Compound, Space group, Case, measured, Functional, Remark, Result
CoMnLi2As2, "P-4m2, tetragonal", -, -, DFT (PBE), doubtful, total magnetic moment per atom 0.28 μ_B/atom
orthorhombic zinc germanium nitride(1 0 0) surface, -, film thickness 8.2 Å, -, HSE06@PBE, -, electron affinity 4.08 eV
Ga3AlP4, "P-42m, tetragonal", +2.4% biaxial strain in the (001) plane, -, r2SCAN meta-GGA, -, calculated largest energy gap near the Fermi level 1.558 eV; calculated gap between the highest occupied and lowest unoccupied levels 1.558 eV
InAlN2, I-42d, "(110) surface, 10.0 Å film", "Al0.5In0.5N (alloy, wurtzite, P63mc): optical gap 2.56 eV (film, sputtered on sapphire, degenerate n-type 10^20-10^21 cm-3, Burstein-Moss shifted)", DFT (PBE), -, calculated minimum direct band gap 1.252 eV
Pd2Ni3Co2Fe, "Pm, monoclinic", -, -, MACE-MPA-0 (machine-learned potential), -, "GH 87.74 GPa; E_VRH 227.0 GPa; max. Γ phonon freq. (computed cell) 263.6 1/cm; E_mix (ref. FeCo2Ni5 and FeCo2Pd5, both Pm) 53.96 meV per atom"
Sb4SeTe5, P-1, "neutral Sb vacancy (next to 2 Se and 4 Te), 30-atom cell, from the pure elements", -, r²SCAN+D3(BJ), doubtful: it includes the strain energy of another functional's geometry, E_f 1.46 eV
ZnCa2P2, "I4/mmm, tetragonal", "calcium-site silver (Ag_Ca), 1/10 substitution", -, DFT-LDA, doubtful: it includes the strain energy of another functional's geometry, energy of substitution 3.48 eV
B2NP, -, "(11-20) surface slab, thickness ≈ 7 Å, indices referred to the ordered cell", -, HSE06@PBE, -, ionisation energy 5.41 eV